TASK predicts that Ni5Cr3 in Cmmm has a DOS near E_F (about ±0.4 eV) of 1.014 states/eV per atom, a spin polarization near the Fermi level of 44.77 % and a largest on-site spin moment of 3.087 Bohr magnetons.

r²SCAN predicts that LuYH2O2S2 in Pm has a bulk elastic modulus of 78 GPa.

r²SCAN predicts that F substituting for C (F_C) (next to 6 Ta) in V2Ti2Ta3C7 in R-3m (doped with 4.76% fluorine) has a cell length a of 3.101 Å, a lattice parameter c of 52.36 Å, a ⟨d⟩ from the doped site to its 6 NNs of 2.431 Å and a volume change per atom of 1.410 %.

HSE06 predicts that TlAlMo2O8 in P-3m1 has a computed widest gap in the density of states around E_F of 5.278 eV and a computed E_gap (HOMO-LUMO) of 5.278 eV.

GGA-PBEsol predicts that Sb substituting for S (site 3 of 4) in MgMo3S4 in P-1 (1 in 16) has a ΔE_sub of 2.5 eV.

MACE-MPA-0 (machine-learned potential) predicts that a neutral Ta-site vacancy (VTa) (site 1 of 2) in Ta3CrTi2C6 in C2/m (24 atoms per supercell, pure elements as reference) has an energy of formation of 5.4 eV.

GGA-PBEsol gives Sn substituting for Al (SnAl) in AlPtNb6 in Pm-3 (substituted fraction x = 1/4) a DOS near E_F (about ±0.4 eV) of 1.142 states/eV per atom.

r²SCAN+D3(BJ) gives a free-standing 2D crystal of SnNbHfS6 in P312 (number of layers: 1) an average nearest-neighbor distance of 2.502 Å, a height difference Δz between the highest and lowest atoms of 2.857 Å and a cell length a of 6.297 Å.

r²SCAN gives a neutral Ge vacancy in Li2ZnGeO4 in Pmn21 (32-atom cell) a net spin magnetic moment per cell of 4 Bohr magnetons and a largest on-site spin moment of 0.795 Bohr magnetons.

GGA-PBEsol gives P substituting for Si (site 13 of 13) in Ge2Si13C in Cm (1 in 39) a ΔE_sub of -0.1 eV.

r²SCAN gives Sr3Al3Ge2NbO14 in P321 a cell length a of 8.328 Å, a lattice parameter c of 5.047 Å, a density ρ of 4.414 g/cc, an average nearest-neighbor distance of 1.866 Å and an average distance from Ge to its 4 nearest neighbors of 1.756 Å.

r²SCAN predicts that the (110) surface of RbAg3Te2 in C2/m (8.7 Å film) has a valence band maximum below the vacuum level of 4.0 eV.

HSE06 gives Si substituting for Hg (SiHg) in cinnabar (HgS) (substituted fraction x = 1/12) (remark: doubtful) a computed widest gap in the density of states around E_F of 0.715 eV. As measured, undoped HgS (P3121) has a band gap of 2.1 eV (red form).

GGA-PBEsol predicts that Cs4H2FBr in Pmmm has an electron band mass of 0.66 m_0.

rMS-RPBEl gives Hg substituting for Al (HgAl) in AlNb4C2P in P-6m2 (substituted fraction x = 1/4) a DOS near E_F (about ±0.4 eV) of 0.380 states/eV per atom.

GGA-PBEsol gives Zn4PdHf in P4/mmm a mean atomic volume of 15 Å³/atom.

MS0 predicts that a neutral Sb-site vacancy (VSb) in Cu2YSb2S2O4 in I4/mmm (calculated in a cell of 44 atoms) has a DOS near E_F (about ±0.4 eV) of 0.356 states/eV per atom.

r²SCAN+D3(BJ) predicts that a free-standing 2D crystal of Pb2KC2O6F in P6_3/mmc (number of layers: 1) has an electron band mass of 1.53 m_0.

rVV10 gives N substituting for S (NS) (next to 2 Mo and 1 Nb) in Mo3NbS3Se5 in Cm (substituted fraction x = 1/6) (remark: doubtful: it relaxed to a cell whose proportions differ from the given one's by over 8%) a DOS near E_F (about ±0.4 eV) of 0.372 states/eV per atom.

PET-OMat-S (machine-learned potential) gives a neutral Mg-site vacancy (VMg) (14-fold site) in Ag4LaMg8 in I4/mmm (52 atoms per supercell, pure elements as reference) an energy of formation of 1.0 eV.

HSE06 gives neutral antisite W on the Mo sublattice (WMo) (next to 12 Al) in Al10Cu2Mo3W in Cmmm (calculated in a cell of 32 atoms) a DOS near E_F (about ±0.4 eV) of 0.078 states/eV per atom.

LDA gives a (11-20) slab of WNbTa2C2 in P3m1 (t_film = 9.3 Å) (remark: doubtful: it includes the strain energy of another functional's geometry) an E_surf of 3.8 J m⁻².

GGA-PBEsol predicts that TiHf2SiC4 in P3m1 has a formation energy from the elements of -0.1 eV per atom.

r²SCAN gives a (11-20) slab of Zn3HgSTe3 in P3m1 (t_film = 8.5 Å) a computed VBM–CBM gap of 1.8 eV.

HSE06 predicts that CuKCsBrCl6 in I-4m2 has a formation energy from the elements of -1.0 eV per atom.

mBEEF gives S substituting for Se (SSe) (site 1 of 3) in a sheet of W2Se3Te (doped with 8.33% sulfur) (remark: doubtful) a CBM depth below vacuum of 5.3 eV.

LDA gives a (010) slab of Sn3GeSi2 in Cm (H-terminated 4.2 Å slab) a CBM depth below vacuum of 3.1 eV.

r²SCAN predicts that Al8Mn4Y in I4/mmm has a DOS near E_F (about ±0.4 eV) of 0.581 states/eV per atom.

r²SCAN gives a (010) slab of PtGeTe in Pca2_1 (t_film = 12.6 Å) a valence band maximum below the vacuum level of 5.1 eV.

HSE06 predicts that a (11-20) slab of GaHf2N in R3m (t_film = 7.9 Å) has a WF of 3.3 eV.

HSE06 gives Al substituting for Co (AlCo) in InAgAu2Co in P3m1 (substituted fraction x = 1/6) (remark: doubtful) a net spin magnetic moment per cell of 10.03 Bohr magnetons.

r²SCAN predicts that Cl substituting for O (ClO) (6-fold site) in hexagonal perovskite Ru2LaBa3O9 (substituted fraction x = 1/18) has a computed E_gap (HOMO-LUMO) of 0.000 eV.